TaNb2WS8 (P-6m2), P substituting for S (site 3 of 4), 1 in 32 | r²SCAN+D3(BJ) (remark: doubtful: the cells may differ in a second way, such as a distortion that only some of them made, so their differences needn't come from the stated change) | lattice constant a: 3.292 Å | mean distance from the doped site to its 3 nearest neighbours: 2.439 Å | change in volume per atom: 0.055 %
Mg2Cd2S3Te (R3m) | r²SCAN | lattice constant a: 4.214 Å | lattice constant c: 41.43 Å
ordered Ba0.5Sr0.5Al2 (F-43m) | r²SCAN | lattice constant a: 8.395 Å
ordered MgAs0.5Sb1.5 (Cmc21) | r²SCAN | lattice constant a: 13.72 Å | lattice constant b: 7.747 Å | lattice constant c: 7.345 Å | density: 4.157 g/cm³ | mean distance to the nearest neighbour: 2.692 Å | mean distance from As to its 4 nearest neighbours: 2.659 Å
Cd2HgS3 (Cc) | r²SCAN | lattice constant a: 7.218 Å | lattice constant b: 12.50 Å | lattice constant c: 7.224 Å
Mg3La4Co2 (P2/m) | r²SCAN | lattice constant a: 8.118 Å | lattice constant b: 3.729 Å | lattice constant c: 8.914 Å
Au5AgZn4 (P4/mmm), Mg substituting for Zn (8-fold site), 1 in 16 | r²SCAN | lattice constant a: 3.076 Å | lattice constant c: 16.98 Å | mean distance from the doped site to its 8 nearest neighbours: 2.779 Å | change in volume per atom: 0.553 %
Hf5Rh4Cu (P4/mmm) | r²SCAN | lattice constant a: 3.284 Å | lattice constant c: 15.86 Å | density: 13.27 g/cm³ | mean distance to the nearest neighbour: 2.802 Å | shortest distance between two atoms: 2.797 Å
CaY2As2 (P4/mbm) | r²SCAN | lattice constant a: 7.847 Å | lattice constant c: 3.980 Å | density: 4.984 g/cm³ | mean distance to the nearest neighbour: 2.942 Å | shortest distance between two atoms: 2.932 Å
YScAu2Ge2 (P3m1) | r²SCAN | lattice constant a: 4.374 Å | lattice constant c: 7.158 Å
Fe6PtNi2 (C2/m), Ag-for-Pt substitution, 1 in 4 | PBEsol | lattice constant a: 11.21 Å | lattice constant b: 3.556 Å | lattice constant c: 5.575 Å | mean distance from the doped site to its 12 nearest neighbours: 2.581 Å | change in volume per atom: 0.213 %
ScGe (Cmcm), As substituting for Ge, 7.14% As | r²SCAN | lattice constant a: 3.979 Å | lattice constant b: 10.11 Å | lattice constant c: 3.792 Å | mean distance from the doped site to its 9 nearest neighbours: 2.825 Å | change in volume per atom: 0.049 %